crystal, case, method, remark, "ΔE_seg (free surface) for a solute moving from a bulk Rh substitutional site onto the TaN fracture surface, negative if bound [eV]"
silver at the coincidence-lattice interface of rhodium (111) with the tantalum-terminated (0001) face of WC-type TaN, "one solute atom per 1.00 nm², matched at 16:13 surface cells, rotated by 13.9°, TaN strained by 1.5% and 1.5%", r²SCAN, "not checked against measurements; an idealized interface, with no sites tried inside the TaN; the host has moments that may be an artifact; the conductor would break within itself first", -1.52